{"formula": "AlVO4", "sg": "I-4m2", "case": "(100) surface, 7.4 Å film", "xc": "DFT-PBE", "E_surf [J/m²]": 0.08}
{"formula": "Sn3SSe2", "sg": "P-3m1", "case": "neutral tin on the sulfur site, 24-atom cell, from the pure elements", "xc": "DFT-PBEsol", "remark": "doubtful", "defect formation enthalpy ΔHf [eV]": 1.89}
{"formula": "BiTlS2", "sg": "R-3m", "case": "neutral bismuth on the thallium site, 28-atom cell", "xc": "DFT (LDA)", "total spin moment ms of the cell [Bohr magnetons]": 0.000, "maximum spin magnetic moment on a single atom [Bohr magnetons]": 0.000}
{"formula": "TaAs2", "sg": "C2/m", "case": "(001)-oriented surface, 20.2 Å film", "xc": "DFT-PBEsol", "mean distance to the closest neighbouring atom [Å]": 2.576, "film thickness measured between the outermost atomic centers [Å]": 18.63, "minimum interatomic distance [Å]": 2.442}
{"formula": "Sn2SeTe", "sg": "P2_1/m", "case": "atomically thin sheet, 2 layers", "xc": "HSE06@PBE", "valence band maximum below the vacuum level [eV]": 4.54}
{"formula": "Eu4SeS3", "sg": "Pm-3m", "xc": "DFT-PBEsol", "ρ [g/cm³]": 6.729, "mean distance to the closest neighbouring atom [Å]": 2.891, "unit cell dimension a [Å]": 5.781, "average distance between S and its 6 nearest neighbours [Å]": 2.891, "average distance between Se and its 6 nearest neighbours [Å]": 2.891}
{"formula": "Ag3Sb", "sg": "Pmm2", "case": "neutral vacant silver site (site 1 of 3), 32-atom cell", "xc": "revTPSS", "mean density of states in a window of roughly ±0.4 eV centred on EF [states/eV per atom]": 0.317}
{"formula": "rock-salt InN", "sg": "Fm-3m", "case": "(001)-oriented surface, 7.0 Å film", "xc": "PET-OMAD-S (machine-learned potential)", "E_surf [J/m²]": 0.83}
{"formula": "Ga3P2As", "sg": "P3m1", "xc": "HSE06@PBE", "calculated band-gap energy [eV]": 2.04}
{"formula": "MoW", "sg": "P4/mmm", "case": "(110)-oriented surface, 9.0 Å film", "xc": "EAM (force field)", "E_surf [J/m²]": 2.36}
{"formula": "Nb2O5", "sg": "Pmmn", "case": "(010)-oriented surface, 19.3 Å film", "xc": "DFT-r2SCAN", "valence band maximum below the vacuum level [eV]": 6.07, "measured": "Nb2O5 (phase not stated): ionisation energy 7.79 eV"}
{"formula": "Ga3InSe3S", "sg": "P3m1", "case": "tin atom occupying an indium lattice site, under +2% of biaxial strain in the (0001) plane (on the ordered crystal's own axes), 1 in 4", "xc": "PBE+D3(BJ)", "substitutional energy [eV]": 1.06}